Calculated properties

| Formula | Symmetry | experimental value | Theory | Result |
|---|---|---|---|---|
| orthorhombic CoNiInBi | Pmn21 | - | PBEsol+DMFT | largest screened d-shell local moment in the paramagnetic phase 0.282 μB; largest instantaneous d-shell magnetic moment 1.422 μB; quasi-particle mass in units of the bare band mass 1.452 |
| tetragonal cobalt disilicide | I4/mcm | CoSi2 (Fm-3m): formation enthalpy = -100 kJ/mol | SevenNet-l3i5 (machine-learned potential) | E_f -0.34 eV per atom |